Computed values

Within PBEsol+SOC, Ti4Ru5Al (P4/mmm) is found to have a density of states N(E) averaged over approximately E$_{F}$ ± 0.4 eV of 0.320 states/eV per atom.
Within HISS, the (11$\bar{2}$0) surface of Au1 In2 Ni1 Pd1 (P3m1, No. 156) (4.3 Å film) (remark: doubtful) is found to have a density of states N(E) averaged over approximately E$_{F}$ ± 0.2 eV of 0.399 states/eV per atom.
Within PET-OMat-S (machine-learned potential), a Zr-on-Hf substitution in Hf4 P1 Si1 (P4/mcc, No. 124) (1 in 16) is found to have a ΔE$_{sub}$ of -0.1 eV.
The (10-10) surface of Y3MnAl3Si2 (P-62m) (11.8 Å film) was studied in r2SCAN (remark: not the ground state), where its work function equals 3.0 eV.
The (110) surface of Ag2 Ba1 Y1 (P4/mmm, No. 123) (10.6 Å film) was studied in r2SCAN, where its work function equals 2.6 eV.
The (110) surface of Ag1 Sb1 Sn1 (F$\bar{4}$3m, No. 216) (4.8 Å film) was studied in HISS, where its work function equals 4.7 eV.
The (100) surface of Al2 Hf1 Ti2 (P4/mbm, No. 127) (7.4 Å film) was studied in mBEEF (remark: doubtful: it includes the strain energy of another functional's geometry), where its specific surface energy equals 2.0 J/m².
A freestanding sheet of Br1 I1 Nb1 Se2 (P$\bar{1}$, No. 2) (1 layer) was studied in HSE06+D3(BJ), where its ionization energy equals 5.8 eV.
Within r2SCAN, an Er-on-Y substitution in F7 Sn1 Y1 (P2$_{1}$, No. 4) (1 in 4) (remark: doubtful) is found to have a theoretical max. energy gap near E$_{F}$ of 3.664 eV.
Within v2-sregTM, a Bi-on-W substitution (11-fold site) in Al4 W1 (P1, No. 1) (1 in 6) is found to have a density of states N(E) averaged over approximately E$_{F}$ ± 0.4 eV of 0.309 states/eV per atom.
The (110) surface of Cl1 Cs1 F1 (I4/mmm, No. 139) (12.0 Å film) was studied in vdW-DF2, where its ionization energy equals 6.1 eV.
Within r2SCAN, the neutral Nb vacancy (site 1 of 2) in C1 N2 Nb3 (Immm, No. 71) (30-atom cell) is found to have a density of states N(E) averaged over approximately E$_{F}$ ± 0.4 eV of 0.353 states/eV per atom.
The (101) surface of Zr5Mo (P4/mmm) (9.5 Å film) was studied in HSE06 (remark: doubtful: it includes the strain energy of another functional's geometry), where its specific surface energy equals 1.9 J/m².
The (100) surface of Ga2 Mn3 Zn2 (C2/m, No. 12) (13.4 Å film) was studied in r2SCAN, where its density of states N(E) averaged over approximately E$_{F}$ ± 0.2 eV equals 0.515 states/eV per atom, its degree of spin polarisation around E$_{F}$ equals -42.16 % and its maximum local spin moment equals 3.633 μ_B.
Within r2SCAN, a B-on-Ge substitution in α-PbO2-type GeO$_{2}$ (1 in 8) is found to have a total spin magnetic moment of the cell of 1 μ_B and a maximum local spin moment of 0.548 μ_B.
The (001) surface of Nb3N (Pnma) (8.1 Å film) was studied in r2SCAN, where its specific surface energy equals 2.7 J/m².